Task: estimate the r2SCAN result for an O vacancy with added H near the interface of amorphous SiO2 on amorphous InGaZnO4 (5.6 Å into the amorphous SiO2 from interface 1) (remark: one site in one model; the passivant doesn't stay bonded at the defect; an unsure charge correction; its depth differs with its charge; the same calculation in HSE06 missed its lab check).
Answer: transition level above valence band of amorphous InGaZnO4 (+3/+1) 1.32 eV

Q: What does r2SCAN give for a-Al2O3/a-InGaZnO4 interface with a nearby oxygen vacancy (4.2 Å from interface 2 in a-Al2O3, coordinated by 3 Al) (remark: one site in one model; one charge is only metastable; not converged with the cell's size; a lower structure may be missing; the same calculation in HSE06 missed its lab check)?
A: The transition level above valence band of amorphous InGaZnO4 (+2/0) is 3.85 eV.

Q: What does HISS give for missing O atom with H added, near the boundary of amorphous HfO2 on amorphous InGaZnO4 (z = 5.7 Å into amorphous HfO2, with z = 0 at interface 1) (remark: one site in one model; one charge is only metastable; the passivant doesn't stay bonded at the defect; includes a wider rearrangement of the stack; the same calculation in HSE06 missed its lab check)?
A: The transition level above valence band of amorphous InGaZnO4 (+3/+2) is 6.65 eV and the transition level above valence band of amorphous InGaZnO4 (+3/+1) is 4.18 eV.